With r2SCAN+D3(BJ), we obtain for Rb4Pd2Se3S [Cm, No. 8] (remark: doubtful: it includes the strain energy of another functional's geometry) an excess enthalpy over a mechanical mixture of Immm Rb2PdS2 and Immm Rb2PdSe2 of 3.924 meV atom⁻¹.